Simulation summary

Task: estimate the DFT-r2SCAN result for RhZn₃ (space group I4/mmm).
Answer: abs. cross section per particle volume (small sphere in water, 400–700 nm) 20 μm²/μm³ and abs. cross section per particle volume (small sphere in water, 700–1350 nm) 5.9 μm²/μm³

Task: estimate the DFT-r2SCAN result for CsNbB₂O₆ (space group Pmn2₁).
Answer: C11 165 GPa, C12 31.0 GPa, C13 34.8 GPa, C22 84.5 GPa, C23 25.9 GPa and C33 101 GPa